DFT results

crystal	system	functional	remark	⁹¹Zr anisotropic hyperfine coupling constant b (A∥ = a + 2b) [MHz]
monoclinic O2Zr	complex of Ge substituting for Zr and Si substituting for Zr, charge +1, spin 1/2, about C1 symmetry, nucleus: Zr with 7 O at 2.04 to 2.29 Å, 2.19 Å from the atom with the most spin	HSE06	the isotropic part lacks core polarization	-0.95